Calculated properties

tetragonal LaIr2B2N (space group I4/mmm) | BEEF-vdW | DOS near EF (about ±0.4 eV): 0.193 states/eV per atom
tetragonal BaNiZnAs2(100) surface (space group I-4m2), 4.1 Å film | DFT (PBEsol) | E_surf: 0.72 J/m2
Pb5Sn2S5Se2 (space group Cm), neutral Se-on-S antisite (site 2 of 5), 42-atom cell, from the pure elements | HSE06 hybrid DFT | defect formation energy: -0.03 eV
InGeI3 (space group Cmcm) | HSE06 hybrid DFT | average volume per atom: 37.2 Å³/atom
orthorhombic Mo7WCr (space group Fmm2) | DFT (PBEsol) | ΔEf: 0.03 eV atom⁻¹
tetragonal WNi3 (space group I4/mmm) | mBEEF | DOS near EF (about ±0.2 eV): 0.661 states/eV per atom | mean Fermi velocity ⟨vF⟩: 3.175 10⁵ m/s
ZrMoS2Te2 (space group Cm), Ta substituting for Zr, 16.7% Ta | HSE06+D3(BJ) | DOS near EF (about ±0.4 eV): 0.389 states/eV per atom
rhombohedral IrPt(10-11) surface (space group R-3m), 9.5 Å film | r2SCAN meta-GGA | workfunction: 5.53 eV
cubic ScPtPdIn(110) surface (space group F-43m), 9.2 Å film | HISS+SOC (remark: doubtful) | DOS near EF (about ±0.2 eV): 0.331 states/eV per atom
Ti2Cl3I3 (space group P-62m), Br substituting for I, 1 in 9 | r2SCAN+D3(BJ) | cell length a: 6.934 Å | cell parameter along the c axis: 6.031 Å | average distance from the dopant site to its 2 nearest neighbors: 2.605 Å | relative change in mean atomic volume: -1.742 %
MgCrF6 (space group P312), (11-20) surface, 4.8 Å film | PET-OMat-S (machine-learned potential) | E_surf: 0.28 J/m2
tetragonal Fe2Ge(001) surface (space group I4/mmm), 11.6 Å film | r2SCAN+rVV10 | workfunction: 3.85 eV
Cu4Al, slab model of the (110) surface, about 12 Å thick ({210} on the underlying cubic axes), with Pt for the outermost Cu | r2SCAN meta-GGA | DOS near EF (about ±0.2 eV): 0.311 states/eV per atom
tetragonal ZrSnO4(100) surface (space group I-4m2), 4.0 Å film | HSE06 hybrid DFT | theoretical E_gap: 4.48 eV
tetragonal Zr4RhCo (space group I422), neutral hydrogen at an interstitial site, 24-atom cell, from the pure elements | r2SCAN+SOC (remark: doubtful: it includes the strain energy of another functional's geometry) | defect formation energy: -0.79 eV
cubic CmAs (space group Fm-3m) | HISS | theoretical E_gap: 0.00 eV